Calculated properties

r²SCAN+U gives the neutral Ba vacancy in barium vanadium oxide BaV₃O₈ (No. 11) (Ba-rich limit) a defect formation energy of 8.1 eV.

r²SCAN+rVV10 predicts that the neutral O vacancy in Pu(HPO₃)₂ (No. 164) (O-rich limit) has a defect formation energy of 4.7 eV.

DFT (r2SCAN) predicts that a neutral Au vacancy in purple plague (AuAl2) (Fm-3m) (Au-rich) has a defect formation energy of 2.9 eV.

DFT (r2SCAN) gives the neutral Zn vacancy in Ba-Zn compound BaZn₅ (No. 63) (Wyckoff site 8g, x = 0.19, y = 0.77, z = 0.25, zinc-rich environment) a defect formation energy of 1.1 eV.

r²SCAN+rVV10 predicts that the neutral La vacancy in La₄SiAs₂Se (No. 10) (Wyck. 2n, frac. coords [0.25, 0.5, 0.25], μ at the La-rich limit) has a defect formation energy of 5.3 eV.

DFT (r2SCAN) predicts that the neutral Cu vacancy in L10 NiCu (Cu-rich limit) has a defect formation energy of 1.6 eV.

DFT (r2SCAN) predicts that the neutral Gd vacancy in gadolinium rhenium silicide GdRe₄Si₂ (No. 58) (Gd-rich limit) has a defect formation energy of 4.6 eV.

DFT (r2SCAN) gives the neutral B vacancy in Sc₇BCl₁₂ (No. 146) (B-rich limit) a defect formation energy of 3.0 eV.

DFT (r2SCAN) gives a neutral In vacancy in Sc2Ni2In (P4/mbm) (In-rich) (remark: ends as Ni on In's site beside a vacancy of Ni) a defect formation energy of 2.0 eV.

DFT (r2SCAN) predicts that the neutral Ge vacancy in Sc₂GeO₅ (No. 15) (8f (0.17, 0.39, 0.54), under germanium-rich growth conditions) has a defect formation energy of 9.6 eV.

DFT (r2SCAN) predicts that a neutral Cu vacancy in CuNb13O33 (C2/m) (Cu-rich) has a defect formation energy of 0.2 eV.

r²SCAN+rVV10 gives the neutral Sr vacancy in strontium bismuth oxide Sr₄Bi₂O (No. 107) (Wyckoff position 4b (0, 0.5, 0.16), in the Sr-rich limit) a defect formation energy of 3.4 eV.

DFT (r2SCAN) gives the neutral Mo vacancy in Mo₂GaC MAX phase (Mo-rich limit) a defect formation energy of 1.2 eV.

DFT (r2SCAN) gives a neutral Te vacancy in Sc9Te2 (Cmc21) (site 8b at 0.25 0.37 0.99, Te-rich) a defect formation energy of 4.1 eV.

r²SCAN+U predicts that the neutral Ca vacancy in orthorhombic Ca₃Mn₂O₇ (No. 36) (Wyckoff position 8b (0.19, 0.26, 0.94), in the Ca-rich limit) has a defect formation energy of 9.6 eV.

DFT (r2SCAN) gives the neutral Sc vacancy in Sc₂SiSe (No. 63) (Wyckoff position 4c at (0, 0.33, 0.25), Sc-rich limit) a defect formation energy of 1.8 eV.

DFT (r2SCAN) gives the neutral O vacancy in tetragonal LaOF (No. 129) (O-rich limit) a defect formation energy of 7.1 eV.

DFT (r2SCAN) predicts that the neutral Si vacancy in C40 VSi₂ (No. 181) (Si-rich limit) has a defect formation energy of 2.3 eV.

DFT (r2SCAN) gives the neutral Mo vacancy in W-Mo compound W₇Mo (No. 229) (Mo-rich limit) a defect formation energy of 3.5 eV.

DFT (r2SCAN) gives a neutral Ir vacancy in Ir4Si5 (P21/m) (site 2e at 0.3 0.25 0.5, Ir-rich) a defect formation energy of 2.4 eV.

DFT (r2SCAN) gives the neutral Ag vacancy in strontium silver silicide SrAg₂Si₂ (No. 139) (Ag-rich limit) a defect formation energy of 1.2 eV.

DFT (r2SCAN) predicts that the neutral Zr vacancy in zirconium carbide Zr₅C₄ (No. 166) (Wyckoff position 6c at (0, 0, 0.2), Zr-rich limit) has a defect formation energy of 3.9 eV.

DFT (r2SCAN) gives the neutral In vacancy in calcium indium oxide Ca₄In₂O (No. 141) (In-rich limit) a defect formation energy of 2.3 eV.

DFT (r2SCAN) gives the neutral Al vacancy in hafnium aluminum carbide Hf₃Al₃C₅ (No. 194) (Wyckoff position 4f (1/3, 2/3, 0.18), Al-rich conditions) a defect formation energy of 2.5 eV.

r²SCAN+rVV10 predicts that a neutral Ba vacancy in BaTiSe3 (P63/mmc) (Ba-rich) (remark: Another defect let the crystal relax to a form that is 11 meV per atom lower, so the crystal is unstable at 0 K, and these numbers are for the undistorted form) has a defect formation energy of 6.5 eV.

DFT (r2SCAN) predicts that the neutral Lu vacancy in gadolinium lutetium oxide Gd₅Lu₃O₁₂ (No. 24) (4a site (0.53, 0, 0.25), Lu-rich conditions) has a defect formation energy of 13.7 eV.

DFT (r2SCAN) gives the neutral Co vacancy in Co₂CrGa Heusler alloy (Co-rich limit) a defect formation energy of 1.4 eV.

DFT (r2SCAN) gives a neutral Y vacancy in YBiV2O8 (I-4m2) (Y-rich) a defect formation energy of 15.0 eV.

DFT (r2SCAN) gives a neutral Co vacancy in Co2MnSn (Fm-3m) (Co-rich) a defect formation energy of 0.5 eV.

r²SCAN+rVV10 predicts that the neutral Be vacancy in silver beryllium tin selenide Ag₂BeSnSe₄ (No. 82) (Be-rich limit) has a defect formation energy of 2.8 eV.

DFT (r2SCAN) predicts that the neutral Co vacancy in D019 WCo₃ (No. 194) (Co-rich limit) has a defect formation energy of 2.1 eV.

DFT (r2SCAN) gives a neutral Ba vacancy in Ba2CaB6O12 (R-3) (Ba-rich) a defect formation energy of 11.8 eV.